DFT results

Sc2In2N (R-3m) by r2SCAN+rVV10 → calculated band-gap energy 0.00 eV
GaAlAsSb (R3m, no. 160) by N12-SX → calculated band-gap energy 0.22 eV
Ni2AuCd (P4/mmm, no. 123), +0.5% uniaxial deformation along [100] by HSEsol+SOC → calculated band-gap energy 0.00 eV
NaAgCl2 (P-4m2) by M05-2X → calculated band-gap energy 6.66 eV
LiTlS (P3m1), +2.25% shear strain between [0001] and [1-100] by MS1 → calculated band-gap energy 1.51 eV
Fe2InB2 (Cmmm) by LAK → calculated band-gap energy 0.00 eV
Ga3AlPSb3 (Cm) by hybrid DFT (HSE06) → calculated band-gap energy 0.68 eV
NaCuHgSnS4 (I-4) by PBE0 → calculated band-gap energy 1.98 eV